First-principles data

PdZn5 (Amm2, no. 38) was studied in SevenNet-l3i5 (machine-learned potential), where its polycrystalline shear modulus in the Voigt-Reuss-Hill approximation equals 14.85 GPa, its Young's modulus E in the Hill approximation equals 42.46 GPa, its Hill-averaged Poisson ratio equals 0.429, its longitudinal sound velocity vl (polycrystalline) equals 3.849 km/s, its polycrystalline transverse sound velocity equals 1.353 km/s and its Debye temperature from elastic constants equals 186.5 K.

Within HSE, Ge3Pt4SiTa4 (Pm, no. 6) is found to have a volume of 15.7 Å^3/atom.

Within GGA-PBEsol, the (11-20) surface of Cl2IK3 (P-3m1, no. 164) (thickness t = 9.2 Å) is found to have a CBM depth below vacuum of 1.61 eV.

Within DFT-LDA, Pb on the Cu site in stannite Cu2S4SnZn (1 out of 10) (remark: doubtful: it includes the strain energy of another functional's geometry) is found to have a substitution energy of 1.73 eV.

Within rev-vdW-DF2, Ag4Ca4Cl3ITe4 (Cm, no. 8) is found to have a me* of 0.26 m_0.

Within GGA-PBEsol, the (101) surface of Mg2Sc2Zr (I4/mmm, no. 139) (thickness t = 9.5 Å) is found to have a DOS near EF (about ±0.2 eV) of 0.989 states/eV per atom.

A neutral W-on-Se antisite (site 2 of 4) in NbSe4Te4W3 (P3m1, no. 156) (supercell size: 36 atoms) was studied in HISS, where its DOS near EF (about ±0.4 eV) equals 0.267 states/eV per atom.

Vanadium on the Cr site in C40 CrSi2 (P6_222, no. 180) (1 out of 9) was studied in WC (remark: doubtful: the moment doesn't fit the electron count, so bands are partly filled on this k-mesh), where its total spin moment ms of the cell equals 0.702 Bohr magnetons and its largest on-site spin moment equals 0.156 Bohr magnetons.